Computed values

1. AlN [P63mc, hexagonal], cleavage through a sheet of B on Al sites in the (10-10) plane, wurtzite, 1.62 B atoms/nm² (1 per 4 primitive surface cells), charge-neutral supercell, cleaved across an interlayer spacing of 1.79 Å, both faces terminated by Al and N: PBEsol on rescaled r2SCAN geometries (remark: not checked against measurements) change in unrelaxed cleavage energy per B atom with respect to the pristine crystal -0.19 eV, ideal cleavage strength (rigid separation, estimated at the opening where the r2SCAN stress peaks) 42.5 GPa, relative change in cohesive strength vs. the pure crystal (estimated at the r2SCAN peak-stress separation) 1.1 %